{"formula": "a-InGaZnO₄ (cooling rate 270 K/ps)", "case": "O atom (bonded to 2 In and 1 Ga at 1.81 to 2.26 Å), defect-free, melt-quenched sample 1", "xc": "r2SCAN with semicore states", "remark": "such values missed their lab check; a learned potential made the glass", "quadrupole coupling C_Q of ¹⁷O [MHz]": 5.22}
{"formula": "amorphous In-Zn oxide (In:Zn = 1:3)", "case": "O atom (bonded to 1 In and 3 Zn; 3.54 Å from the defect) at an O vacancy (charge 0; the missing O was bonded to 2 In and 2 Zn; nearest metals Zn at 1.6 Å, In at 2.0 Å, Zn at 2.2 Å, In at 2.6 Å and Zn at 2.7 Å)", "xc": "r²SCAN", "remark": "such values missed their lab check; a learned potential made the glass; it may ionize in a larger cell", "quadrupole coupling C_Q of ¹⁷O [MHz]": -2.33, "field-gradient asymmetry η": 0.24}
{"formula": "a-InGaZnO (In:Ga:Zn = 1:2:1)", "case": "O atom (bonded to 1 In, 2 Ga and 1 Zn; 3.78 Å from the defect) at interstitial H (charge -1; as H on metal; nearest metals Ga at 1.7 Å, In at 2.1 Å, In at 2.4 Å, Zn at 2.8 Å and In at 3.0 Å)", "xc": "LAK on r2SCAN geometries", "remark": "such values missed their lab check; a learned potential made the glass; usually not the lowest form at this charge; includes a lasting rearrangement of the glass; the sign means little, as η is near 1", "quadrupole coupling C_Q of ¹⁷O [MHz]": 3.30}
{"formula": "a-InGaZnO (In:Ga:Zn = 1:1:2)", "case": "O atom (bonded to 1 In, 1 Ga and 2 Zn; 3.44 Å from the defect) at an O vacancy holding two H (charge 0; as two H on metals; the missing O was bonded to 3 In and 1 Zn; nearest metals In at 2.1 Å, Zn at 2.3 Å, In at 2.5 Å, In at 2.6 Å and Zn at 3.4 Å)", "xc": "HSE06 on r2SCAN geometries", "remark": "such values missed their lab check; a learned potential made the glass; includes a lasting rearrangement of the glass", "quadrupole coupling C_Q of ¹⁷O [MHz]": 1.97}
{"formula": "amorphous In-Ga-Zn oxide (In:Ga:Zn = 2:1:1)", "case": "O atom (bonded to 2 In and 1 Ga; 2.77 Å from the defect) at interstitial H (charge -1; as H on metal; nearest metals Zn at 1.7 Å, Zn at 1.7 Å, In at 2.5 Å, Ga at 3.0 Å and Zn at 3.2 Å)", "xc": "r²SCAN", "remark": "such values missed their lab check; a learned potential made the glass; usually not the lowest form at this charge", "quadrupole coupling C_Q of ¹⁷O [MHz]": 5.16, "field-gradient asymmetry η": 0.30}
{"formula": "a-InGaZnO (In:Ga:Zn = 1:3:2)", "case": "O atom (bonded to 2 In and 1 Ga; 2.99 Å from the defect) at interstitial H (charge -1; as a hydroxyl; nearest metals Ga at 2.4 Å, Ga at 2.5 Å, Ga at 2.5 Å, Ga at 2.7 Å and In at 3.3 Å)", "xc": "r²SCAN", "remark": "such values missed their lab check; a learned potential made the glass; it may ionize in a larger cell; metals trap two of the electrons, and in HSE06 such forms are almost never as stable as charge +1; the sign means little, as η is near 1", "quadrupole coupling C_Q of ¹⁷O [MHz]": 4.97, "field-gradient asymmetry η": 0.93}
{"formula": "a-InGaZnO (In:Ga:Zn = 3:1:2)", "case": "O atom (bonded to 3 In and 1 Zn; 2.72 Å from the defect) at an O vacancy (charge +2; the missing O was bonded to 1 In and 3 Zn; nearest metals Zn at 2.2 Å, In at 2.3 Å, Zn at 2.5 Å, Zn at 2.5 Å and Zn at 3.4 Å)", "xc": "HSE06 on r2SCAN geometries", "remark": "such values missed their lab check; a learned potential made the glass", "quadrupole coupling C_Q of ¹⁷O [MHz]": -4.44}